Simulation summary

Task: estimate the PET-OMAD-S (machine-learned potential) result for LiTaOsSn [F-43m].
Answer: wavenumber of the lowest-lying optical phonon at the Brillouin zone centre (negative if imaginary) 141.1 1/cm

Task: estimate the MACE-MPA-0 (machine-learned potential) result for BiAsO4 [I4_1/amd].
Answer: wavenumber of the lowest-lying optical phonon at the Brillouin zone centre (negative if imaginary) 68.66 1/cm

Task: estimate the M05 result for C3S8 [P-1].
Answer: calculated bandgap 3.03 eV

Task: estimate the optB88-vdW result for SrCoSn2Ge [I4mm].
Answer: calculated bandgap 0.00 eV

Q: What does rVV10 give for NbW3Se7Te [P3m1]?
A: The formation enthalpy is -0.46 eV/atom.

Task: estimate the PBE0@PBE result for SnSi7 [P-4m2].
Answer: calculated minimum direct energy gap 1.447 eV

Q: What does DFT-LDA give for Cs3RbS2 [P-4m2]?
A: The wavenumber of the lowest-lying optical phonon at the Brillouin zone centre (negative if imaginary) is 39.02 1/cm.

Task: estimate the DFT-LDA result for Sc3Ga2Al3P8 [Cmm2] (ε_biax = +1.6% in the (001) plane, all other strains zero).
Answer: calculated bandgap 0.76 eV

Q: What does MACE-MPA-0 (machine-learned potential) give for Zn5CdSiO8 [Immm]?
A: The formation enthalpy is -1.65 eV/atom.

Task: estimate the HSE result for Mg5HgS4Se2 [P3m1] (-4.5% biaxial strain in the (11-20) plane, other dimensions held).
Answer: calculated minimum direct energy gap 2.406 eV, median optical transition energy 7.829 eV, energy difference ΔE with respect to the unstrained lattice 40.65 meV atom⁻¹ and avg. in-plane stress (+ = tension) -6.338 GPa

Task: estimate the GGA-PBEsol result for Li2CsAsI6 [R-3].
Answer: elastic-constant Debye temperature TD 116.6 K

Q: What does MACE-MPA-0 (machine-learned potential) give for Au5SnAs2 [Immm] (remark: doubtful: it relaxed to a cell whose proportions differ from the given one's by over 8%)?
A: The wavenumber of the lowest-lying optical phonon at the Brillouin zone centre (negative if imaginary) is 21.32 1/cm.

Task: estimate the QSGW result for CdTiSi2O7 [C2].
Answer: E_onset (α = 10 μm⁻¹) 6.635 eV, reflectance (589 nm) 7.728 %, refractive index at a wavelength of 589 nm 1.770, extinction coefficient k at 589 nm 0.000, refractive index at a wavelength of 193 nm 2.281 and extinction coefficient k at 193 nm 0.013

Q: What does MVS give for NbS3-I [P-1] (sheared by +4.5% between the [100] and [010] axes)?
A: The calculated minimum direct energy gap is 0.828 eV.
As measured, unstrained NbS3 (type II, P21/m) has a band gap of 0.38 eV (Peierls (CDW) gap 2Δ, below the Peierls transition, resistivity).

Q: What does BLYP give for ScAgSn2Se4 [P-1] (P-1 configuration) (remark: doubtful: it includes the strain energy of another functional's geometry)?
A: The formation enthalpy is -0.75 eV/atom.

Q: What does MACE-MPA-0 (machine-learned potential) give for V2Fe3Pt3 [Pmmm] (remark: without LO-TO splitting)?
A: The maximum zone-center phonon frequency (no LO-TO splitting) is 221 1/cm.

Task: estimate the BEEF-vdW result for Sb2Ga2PAs3 [F-43m].
Answer: formation enthalpy 0.13 eV/atom

Task: estimate the SevenNet-0 (machine-learned potential) result for Co5CuIn6 [Cmmm].
Answer: formation enthalpy 0.14 eV/atom

Q: What does PET-OMat-S (machine-learned potential) give for NbAu [P4/mmm] (remark: without LO-TO splitting)?
A: The maximum zone-center phonon frequency (no LO-TO splitting) is 176 1/cm.

Task: estimate the DFT-LDA result for C6N4 [Pm-3m] (remark: doubtful: it includes the strain energy of another functional's geometry).
Answer: formation enthalpy 0.06 eV/atom

Task: estimate the PBE0 result for Pb4H8N2S2 [C2/c].
Answer: calculated bandgap 2.81 eV

Q: What does GGA-PBEsol give for CeSi [Pnma] (+1.6% uniaxial deformation along [010], cell otherwise fixed)?
A: The density of states within about 0.2 eV of the Fermi energy is 3.309 states/eV per atom, the near-EF spin polarization is 49.43 %, the max. atomic spin moment ms is 0.472 Bohr magnetons, the energy difference ΔE with respect to the unstrained lattice is 2.242 meV atom⁻¹ and the uniaxial tensile stress (negative in compression) is 1.990 GPa.

Task: estimate the WC result for MgCr5Te8 [F-43m] (remark: doubtful: it includes the strain energy of another functional's geometry).
Answer: formation enthalpy -0.19 eV/atom

Q: What does vdW-DF3-opt2 give for Sn3SeTe2 [P-3m1] (+1% strain applied along the [0001] axis)?
A: The energy difference ΔE with respect to the unstrained lattice is 0.403 meV atom⁻¹ and the uniaxial tensile stress (negative in compression) is 0.445 GPa.